First-principles data

[HSE06 on r²SCAN geometries] additional lithium atom in the amorphous Na2Si2O5 matrix, EF at midgap (remark: not checked against measurements; a learned potential made the glass): ground-state charge state = 1 e
[HSE06 on r²SCAN+rVV10 geometries] (001)-oriented SrTiO3/BaZrO3 perovskite superlattice, alternating layers 3 and 1 cation planes thick, mechanically free (remark: not checked against measurements): total energy relative to the perovskite end members (0.75 SrTiO3 + 0.25 BaZrO3) = 114.3 meV per formula unit
[r2SCAN meta-GGA] a-InZnO (In:Zn = 1:1), O atom (bonded to 2 In and 2 Zn; 2.61 Å from the defect) at an O vacancy (charge +2; the missing O was bonded to 1 In and 3 Zn; nearest metals Zn at 2.3 Å, Zn at 2.3 Å, Zn at 2.5 Å, In at 2.5 Å and Zn at 3.0 Å) (remark: not checked against measurements; a learned potential made the glass; without the cell's charged background, about 0.2 eV higher per unit of positive charge; with the core hole its sign may differ): O 1s binding energy shift in the initial-state approximation, relative to the O mean in the pristine film = 0.55 eV, change in the atom's initial-state O 1s binding energy on introducing the defect = 0.65 eV
[RPBE at r²SCAN's lattice] silicon, O_i–Se_Si, charge +1, Cs symmetry, local vibrational mode: the highest of 2, an asymmetric Si-O-Si stretch: harmonic frequency calculated in the 64-atom host supercell with one k-point = 1071 cm-1
[DFT (PBEsol)] Al-W compound Al5W in No. 182, site-exchange disorder, degree of long-range order η = 0.74, 1 for perfect order, 0 for a random alloy: minimum W–W nearest-neighbor distance = 2.62 Å, shortest W–Al distance = 2.62 Å, minimum Al–Al nearest-neighbor distance = 2.63 Å
[r²SCAN + Boltzmann transport with a constant relaxation time] Ca2Zn3Sn6 in Cmcm, r2SCAN structure, axes c < a < b (remark: this method missed its lab check on Hall coefficients for a constant mean free path; the mean Hall coefficient's sign depends on the scattering that is assumed): low-field Hall coefficient R0 for H ∥ a at T = 295 K = 14.6 ×10⁻¹⁰ m³/C, 295 K ordinary Hall coeff. (low field, B along b, − for electrons, + for holes) = -3.30 ×10⁻¹⁰ m³/C, low-field ordinary Hall coefficient RH at 295 K for B ∥ c = 10.2 ×10⁻¹⁰ m³/C, ordinary ⟨RH⟩ (295 K, B → 0, orientation average) = 7.17 ×10⁻¹⁰ m³/C
[ωB97M-V without VV10//ωB97X-D3(BJ)] gaseous HfFCl2, name: dichlorofluorohafnium (remark: not checked against measurements): mean static electronic polarisability = 10.5 Å³
[RPBE-D3//r²SCAN+rVV10] SiF4 adsorbed on fluorinated monoclinic HfO2(001), with 7.6 bridging F per nm², coverage 0.95 per nm², intact (remark: not checked against measurements; one of several forms of this termination; the surface is metastable, as it has a lower form; at best metastable, as a reacted form is lower in r2SCAN+rVV10): adsorption energy, negative when adsorption is favourable = -0.44 eV